Computed values

According to hybrid DFT (HSE06), Y4AgZn (P4/mmm) has a theoretical energy gap of 0.00 eV.